Computed values

crystal; symmetry; functional; remark; result
CoMnGaO4; P4122; HSE06; -; theoretical band-gap energy 1.9 eV
Cd2MgCs2Se4; C2/m; r2SCAN+rVV10; -; "5p orbital population per Cs atom (occupied states) 6.0; centre of gravity of the occupied Cs 5p states with respect to the top of the valence band -8.20 eV; 4d orbital population per Cd atom (occupied states) 10; centre of gravity of the occupied Cd 4d states with respect to the top of the valence band -7.92 eV; 4p orbital population per Se atom (occupied states) 5.2; centre of gravity of the occupied Se 4p states with respect to the top of the valence band -1.59 eV"
TcK2Br2Cl4; C2/m; r2SCAN+rVV10; -; "Vzz(Cl) 13.9 ×10²¹ V/m²; ηQ(Cl) 0.01; magnitude of the Cl quadrupole coupling constant 27.5 MHz; highest pure quadrupole resonance frequency of chlorine 13.7 MHz"
EuFrO2; P63/mmc; r²SCAN; -; net spin moment 1.5 μ_B/atom
MoNb3Ta4; P4/mmm; r²SCAN; -; heat of formation 0.0 eV/atom
SrYb(CN2)Br2; Cm; r²SCAN; -; "electron effective mass for density of states calculations 0.45 m₀; conduction-band effective DOS at 300 K 7.6e+18 cm⁻³; gap to the next-higher conduction band 0.52 eV; valence band DOS mass 44 m₀; effective density of states in the valence band at 300 K 7.3e+21 cm⁻³; energy offset between the first and second valence bands 0.00 eV"
Nd2Br3; C2/m; HSE06; 4f levels left out; theoretical band-gap energy 0.9 eV
FeMnNiSe3; P21/m; r2SCAN+rVV10; -; "3d orbital population per Ni atom (occupied states) 8.8; centre of gravity of the occupied Ni 3d states with respect to the Fermi energy -2.18 eV; 3d orbital population per Mn atom (occupied states) 5.5; centre of gravity of the occupied Mn 3d states with respect to the Fermi energy -3.15 eV; 3d orbital population per Fe atom (occupied states) 6.5; centre of gravity of the occupied Fe 3d states with respect to the Fermi energy -3.25 eV"